Simulation summary

compound & case & theory & remark & ν̃_harm [cm^-1] \\
\hline
α-cristobalite SiO2(101) with 4.9 single silanols per nm² & band of the bend of OH bonded to Si (the higher in wavenumber of 2 such; one mode per cell) at the reacting site after the step O-Ru(C5H5)* + H2O + H2O → O-Ru(OH)* + CpH + H2O (earlier: RuCp2 binds at O-H and loses Cp as CpH), 1.6 nm² cell & rev-vdW-DF2 & such values missed their lab check in r2SCAN+rVV10; the product may have lower forms & 1070 \\